Calculated properties

At the r²SCAN ΔSCF on HSE06+D3(BJ) geometries level, an O atom (bonded to 3 Hf at 2.12 to 2.29 Å; 0.0 Å from the defect's centre; 2.0 Å into the amorphous HfO2 from the interface) at an O dangling bond (backed by three Hf) (charge 0; spin moment 1 μB; 2.0 Å into the amorphous HfO2 from the interface) in a stack of a-HfO2 on monolayer MoS2 (remark: atoms' shifts narrowly missed their lab check; one small model of the interface; the mean of any spin-split line; the carrier is trapped on other atoms nearby) shows a core-level shift (CLS) of O 1s from its mean binding energy inside the pristine (defect-free) amorphous HfO2 of -0.42 eV.
According to r2SCAN, B on Al's site next to S on N's site in wurtzite AlN (P63mc) (charge +1, Cs symmetry) has a mean B–N distance (defect B to 3 N neighbours) of 1.606 angstrom and a total spin moment m_spin of 0 μB.
According to RPBE on rescaled r²SCAN geometries, a free-standing 1.11 nm thick (001) film of NiSi (Pnma) (16 atomic layers, both faces Si-terminated and cut 0.59 Å above the next Ni layer, with 5.9 F atoms/nm² adsorbed in an ordered layer on the top face, 300 K, current along [100]) (remark: not checked against measurements) has a width-normalized ballistic conductance of 6.55 G₀/nm, a ballistic conductance normalised to cross-sectional area of 0.449 ×10¹⁵ S/m², a ballistic G/A as a fraction of the bulk value of 0.704, a fraction of bulk conductivity at the same constant scattering time of 0.449 and a fraction of the adsorbate-free film's ballistic conductance along the same lattice direction of 1.10.
At the r2SCAN level, an ordered alloy with Ga on 1 of 16 Cu sites in Cu (Fm-3m) (neutral Cu15Ga cell of symmetry Im-3m, in tension along [110], other stresses relaxed) shows a σ_true (tension, ε = 1%) of 1.39 GPa, a σ_true (tension, ε = 2.5%) of 2.97 GPa, a σ_true (tension, ε = 5%) of 4.60 GPa, a σ_true (tension, ε = 6.2%) of 4.92 GPa, a σ_true (tension, ε = 6.9%) of 4.96 GPa and a σ_true (tension, ε = 7.5%) of 4.93 GPa.
According to r2SCAN, N on O's site next to N on O's site in rutile SnO2 (P42/mnm) (charge -1, Cs but nearly C2h symmetry, atom: the defect's N with the longer distance to its nearest Sn, with 3 Sn as neighbours) has a largest principal self-force constant with all other atoms frozen of 28.5 eV/Å², an on-site IFC (intermediate axis, other atoms fixed) of 17.8 eV/Å² and a lowest eigenvalue of the single-atom Hessian (all other atoms frozen) of 4.53 eV/Å².
According to r2SCAN, a Ga atom (bonded to 4 O; 3.88 Å from the defect) at an O vacancy (charge 0; the missing O was bonded to 3 Ga; nearest metals Ga at 1.5 Å, Ga at 1.5 Å, Ga at 3.4 Å, Ga at 3.7 Å and Ga at 3.7 Å) in amorphous In-Ga-O with In:Ga = 1:5 (remark: such values missed their lab check; a learned potential made the glass; includes a lasting rearrangement of the glass) has a ⁷¹Ga C_Q of -20.2 MHz and a quadrupole asymmetry parameter η of 0.74.
At the r²SCAN on r²SCAN+rVV10 geometries level, a Hf atom (in a molecule with no bond to the surface; bonded to 3 N and 5 C) of intact adsorbed HfCp(NMe2)3 on Ru(0001)-(1×1)-H with H in all fcc hollows (coverage 0.99 per nm²) (remark: at best metastable, as a reacted form is lower; a charge-transfer final state, so the main line may lie higher) shows a final-state partial charge on Hf from Bader analysis, including the charge of the core hole of 2.21 e and a ΔN_Bader of the adsorbate (core-hole state minus ground state, overestimates charge transfer) of 0.44.
According to rev-vdW-DF2, the band of the symmetric Si-C stretch of CH3 bonded to Si (one mode per cell) at the reacting site after the step SiMe3(NMe2) → SiMe3* + NMe2* on clean Ge(100)-p(2×2) with buckled dimers (1.3 nm² cell) (remark: the product may have lower forms) has an average length of the stretching bonds of 1.885 angstrom.
According to r²SCAN+rVV10, the ligand transfer F* + SiCl(CH3)3 → Cl* + SiF(CH3)3, which hands Cl to a top Mg atom (originally bonded to 5 F) on MgF2 surface with (110) orientation (1.58 nm² cell) (remark: the ligand ends on another atom) has a reaction ZPE change, ΔZPE_rxn (separated products minus separated reactants) of 0.01 eV.
At the r2SCAN level, Li diffusing by the vacancy mechanism in MoC (P-6m2) (on Mo's site, paired with a vacancy of Mo) shows a Bader charge of Li in the lowest-energy configuration of 0.86 e, a m_Li, lowest-energy state of 0 μB, a ΔV_rel (ground state) of -0.2 Å3, a nearest lithium-carbon separation in the lowest-energy state of 2.35 angstrom and a nearest lithium-molybdenum separation in the lowest-energy state of 2.87 angstrom.
According to HSE06 on r²SCAN geometries, an O atom (bonded to 3 Ga; 2.54 Å from the defect) at an O vacancy holding two H (charge 0; as two H on metals; the missing O was bonded to 2 Ga and 2 Zn; nearest metals Zn at 1.7 Å, Ga at 2.0 Å, Ga at 2.2 Å, Zn at 2.4 Å and Zn at 3.5 Å) in amorphous Ga-Zn oxide (Ga:Zn = 2:1) (remark: such values missed their lab check; a learned potential made the glass) has a C_Q (e²qQ/h) of ¹⁷O of 5.91 MHz.
According to r²SCAN+rVV10, Ca single atom + V_Se(top) + V_Se(bottom), nearest pair, in free-standing 1T-HfSe2 monolayer (at the transition state for passing through) has an absolute out-of-plane displacement from the sheet mid-plane of 0.00 angstrom, a Ca Bader charge of 1.40 e, a Hirshfeld spin moment of Ca of 0.00 μB, a total magnetisation of 0.0 μB, a shortest Ca–Se distance d_min of 2.74 angstrom and a shortest Ca–Hf distance d_min of 3.30 angstrom.
According to LAK with a full core hole on r²SCAN geometries, an O atom (neighbours In at 2.10 Å (which has 6 O), In at 2.18 Å (5 O), In at 2.21 Å (5 O), In at 2.24 Å (6 O)) in amorphous In2O3 (defect-free, quenched sample 7, 1 eV broadening, energy scale calibrated to ZnO's measured peak) (remark: such values missed their lab check; a learned potential made the glass) has an O K-edge XANES onset energy at σ = 0.25 Mb of 531.52 eV, an absorption-weighted mean photon energy ⟨E⟩ at the O K edge from 528 to 548 eV of 538.26 eV, an energy position of peak 1 of 3 in the O K-edge X-ray absorption near-edge structure of 534.0 eV, a photon energy of O K-edge absorption peak 2 of 3 of 536.4 eV and a hν at O K-edge XAS peak 3 of 3 of 543.3 eV.
At the r2SCAN level, non-polar orthorhombic (Pbcn) HfO2 with Gd on 6.25% of the cation sites and compensating vacancies on 1.56% of the O sites (clamped to the polar phase's (111) plane at +3% biaxial strain, in its own lowest orientation, one quasi-random Hf30Gd2O63 cell) (remark: not checked against measurements) shows a pseudocubic lattice parameter, shortest axis of 5.061 angstrom, an intermediate pseudo-cubic cell parameter of 5.238 angstrom and a longest pseudocubic axis of 5.573 angstrom.
At the rev-vdW-DF2 level, the reaction Ni(Cp)* → Ni* + (Cp)* on Al-terminated Ni2Al3(10-11) (remark: this method puts whole depositions too far uphill) shows an energy change of the surface reaction, each species adsorbed on its own of 0.71 eV.
At the RPBE on r²SCAN geometries level, dissolved Hf in PtAl2 (Fm-3m) (rich limits set by the pure elements or spontaneous vacancies, ignoring other compounds) (remark: the same calculation in r2SCAN missed its lab check) shows a Pt-rich equilibrium activation enthalpy of diffusion via V_Al, with its most stable site as the zero of energy of 1.59 eV and an equilibrium activation energy for diffusion by the Al vacancy mechanism, relative to its most stable site (Al-rich limit) of 2.91 eV.
According to r²SCAN+rVV10 on rev-vdW-DF2 geometries, an ordered monolayer of the aminosilane C8H21NSi (O-H* + R-SiMe2(NMe2) → O-SiMe2R* + HNMe2, R = butyl) on 4H-SiC(0001) with one OH on every top-layer Si atom (2.44 molecules per nm², 1 per cell) (remark: not checked against measurements; on the hexagonally stacked one of this polytype's two terraces) has a monolayer formation energy per molecule from the uncoated substrate and the vapor (negative values favorable) of -0.46 eV.
At the r²SCAN with semicore states level, an In atom (bonded to 6 O at 2.08 to 2.39 Å) in amorphous In-Ga-O with In:Ga = 1:2 (defect-free, quenched sample 6) (remark: such values missed their lab check, which had only other elements; a learned potential made the glass) shows a ¹¹⁵In NQCC (C_Q) of 243 MHz.
At the rev-vdW-DF2 level, the band of the skeletal bend at Si bonded to C, two N and O (mixed with the skeletal bend at N bonded to two C and Si; 2 modes per cell) at the reacting site after the step O-H* + SiMe2(NMe2)2 → O-SiMe(NMe2)2* + CH4 on a-SiO2 surface at a coverage of 4.1 OH/nm² (1.5 nm² cell) (remark: such values missed their lab check in r2SCAN+rVV10; one small patch, and a learned potential made the glass; the product may have lower forms) shows an intensity-weighted band center in the harmonic approximation of 422 cm⁻¹.
At the rev-vdW-DF2//r²SCAN+rVV10 level, the reaction Pd* + 2 Cl* + 2 H(Me2amd)(g) → Pd vacancy + Pd(Me2amd)2(g) + 2 HCl(g) (Me2amd = N,N'-dimethylacetamidinate) at a top Pd atom (originally bonded to 4 Cl) on α-PdCl2(110) (1.55 nm² cell) (remark: r2SCAN+rVV10 missed its lab check on which materials etch) shows a ΔE_overall per atom removed of 3.73 eV.
According to r2SCAN, diffusion of the interstitial C along the coincidence interface of Si-terminated NiSi2(111) with Ti-terminated TiN(111) (matched at 7:12 surface cells, rotated by 10.9°, TiN strained by -2.8% and -2.8%) (remark: this method missed its lab check; an idealized interface) has a migration energy along [-101] of 0.97 eV, a migration energy along [1-21] of 0.97 eV, a minimum migration barrier over directions, relative to the bulk value of 0.40 eV and a migration barrier in the easiest direction minus the bulk's, plus the segregation energy of -1.99 eV.
At the HSE06 on r²SCAN geometries level, an In atom (neighbours O at 2.04, 2.10 and 2.12 Å; nearest metal Ga at 3.12 Å; 1.94 Å from the defect) with the most spin in its sphere at an O vacancy holding one H (charge 0; as H on metal; the missing O was bonded to 2 In and 2 Zn; nearest metals In at 1.9 Å, Zn at 2.2 Å, In at 2.3 Å, Zn at 2.3 Å and In at 3.3 Å) in a-InGaZnO (In:Ga:Zn = 4:2:3) (remark: a learned potential made the glass; this form is never the stable one in HSE06) shows a s-channel spin population in the atom's projector augmented-wave sphere of 0.129 electrons, a l = 1 projected spin population in the atom's PAW augmentation sphere of 0.083 electrons and a net spin of d character in the atom's projector augmented-wave sphere of 0.005 electrons.
At the DD-RSH-CAM level, an Ag substitutional on Nb in ferroelectric LiNbO3 (remark: less sure for a partly filled d or f shell) shows a (-2/-3) defect level above the top of the valence band of 2.70 eV, a (-2/-3) defect level below the bottom of the conduction band of 3.49 eV, a (-3/-4) defect level above the top of the valence band of 3.49 eV and a (-3/-4) defect level below the bottom of the conduction band of 2.70 eV.
At the LDA level, polar orthorhombic (Pca21) ZrO2 with La on 6.25% of the cation sites and compensating vacancies on 1.56% of the O sites ((001) film at -1% biaxial strain, one quasi-random Zr30La2O63 cell, lowest unconstrained path found for polarization reversal in 32 formula units) (remark: not checked against measurements) shows a polarisation switching barrier of 32.0 meV per formula unit.
According to collision-limit rate theory on ωB97M-V//ωB97X-D3(BJ), the gas-phase protolysis Rh(hfac)(CO)2 + (CH3)3CNH2 → Rh((CH3)3CNH)(CO)2 + Hhfac (Hhfac: hexafluoroacetylacetone (enol), hfac: hexafluoroacetylacetonate) (remark: this method missed its lab check on rates; no saddle was found, and the real rate may be far lower) has an upper bound on log10(reaction probability per collision) at 100 °C (high-pressure limit) of -21.2, an upper bound on log10(reaction probability per collision) at 200 °C (high-pressure limit) of -16.4, an upper bound on log10(reaction probability per collision) at 300 °C (high-pressure limit) of -13.4 and an upper bound on log10(reaction probability per collision) at 400 °C (high-pressure limit) of -11.2.
According to DD-r²SCAN + one-dimensional multiphonon theory with HSE06 coupling, Ga on the As site in GaAs (net spin 3 μB at charge +1 and 2 μB at charge 0) (remark: the spin is unsure; such values missed their lab check badly, and real capture can be far faster) has a direct nonradiative multiphonon hole capture cross section at room temperature, initial charge state 0 of 1.4e-14 cm².
At the r²SCAN+rVV10 level, the band of the C-H stretch of CH3 bonded to C (the higher in wavenumber of 2 such; one mode per cell) at the reacting site after the step O-H* + AlEt3 → O-AlEt2* + C2H6 on hydroxylated m-HfO2(-111) surface (OH coverage: 2.3 nm⁻² terminal, 2.3 nm⁻² bridging) (1.3 nm² cell) (remark: the product may have lower forms) shows an average length of the stretching bonds of 1.095 angstrom and a Cartesian IFC between the bonded atoms in the bond direction of 29.2 eV/Å².
At the r2SCAN level, anatase TiO2 (I41/amd) doped with F on 1.56% of the O sites (9.1×10²⁰ cm⁻³) (periodic array of neutral dopants, at the undoped r2SCAN lattice, no spin-orbit coupling) (remark: not checked against measurements) shows a number of conduction electrons per impurity atom of 1.
At the LAK ΔSCF on r²SCAN geometries level, a Zn atom (neighbours O at 1.90 and 1.92 Å; H at 1.60 Å; nearest metal Zn at 2.98 Å; 1.6 Å from the defect) at an O vacancy with one H 3.0 Å away (charge -1; as H on metal; the missing O was bonded to 1 In and 2 Zn; the metals nearest to the vacant site are In at 1.5 Å, Zn at 1.7 Å, Zn at 2.6 Å, Ga at 3.1 Å and Zn at 3.1 Å) in a-InGaZnO (In:Ga:Zn = 1:1:4) (remark: not checked against measurements; a learned potential made the glass; metals trap two of the electrons, and in HSE06 such forms are almost never as stable as charge +1; without the cell's charged background, about 0.2 eV higher per unit of positive charge) shows a Zn 2p core-level shift (CLS) from the mean Zn binding energy in the pristine film of 0.33 eV.
According to r²SCAN+rVV10, the reaction SiH2Cl* → SiHCl* + H* (decomposition of an adsorbed fragment; the group's H moves to a surface Si atom that is three or more bonds from its site, and its Si atom bonds to a surface Si atom that is two bonds from its site) at the two atoms of one dimer (Si-SiH2Cl and Si-Cl) on otherwise clean Si(001)-2×1, with one P atom in the nearest like top site that isn't bonded to the site (2.36 nm² cell) (remark: not checked against measurements; a bare dimer is flat rather than buckled in some state; the reference surface relaxed to a lower form) has a ΔE_rxn of -0.60 eV.
At the HSE06 level, a Si substitutional on P in InP (charge 0, spin 1/2, about Cs symmetry, nucleus: In with 1 Si at 2.55 Å and 3 P at 2.57 Å, 2.55 Å from the atom with the most spin) (remark: sensitive to the k-mesh; rough, as it's sensitive to the k-mesh; the isotropic part lacks core polarization) shows an isotropic hyperfine coupling constant a_iso for ¹¹⁵In of -81.5 MHz and an axial hyperfine parameter b for indium-115 (with A∥ = a + 2b) of -1.29 MHz.
According to PBEsol ΔSCF on r²SCAN geometries, an added O atom (bonded to 6 Ti at 2.17 to 2.21 Å; 4.2 Å into the electrode from the electrode's outer plane) at O on N's site (4.2 Å into the electrode from the electrode's outer plane) in a stack of amorphous HfO2 layer between (001)-oriented TiN electrodes (remark: atoms' shifts narrowly missed their lab check; one small model of the interface; the stack has a lower, rebuilt form) has an O 1s core-electron binding energy (CEBE) from the Fermi level, with one-line calibration to experiment of 531.44 eV.